Compound  Symmetry  Functional  Result
orthorhombic HfS3Sn  Pnma, no. 62  r²SCAN+rVV10  lattice thermal conductivity in its best direction at 300 K by the Boltzmann equation in r2SCAN 4.55 W/(m K)
zinc blende magnesium selenide  -  r²SCAN+rVV10  lattice thermal conductivity in its best direction at 300 K by the Boltzmann equation in r2SCAN 25.40 W/(m K); rise in the lattice thermal conductivity in r2SCAN with dispersion forces at 300 K with one isotope of each element 10.0 %